Calculated properties

alpha-alumina, Au(Al), charge +2, atom: Al with 6 O at 1.80 to 2.10 Å, 2.8 Å from the defect / r2SCAN ΔSCF (remark: such values missed their lab check, which had only other elements) / core-level Al 2p binding-energy shift (relative to the perfect crystal): 1.22 eV / initial-state part of the Al 2p shift (relative to the perfect crystal): 1.28 eV / final-state (screening) part of the Al 2p shift (relative to the perfect crystal): -0.06 eV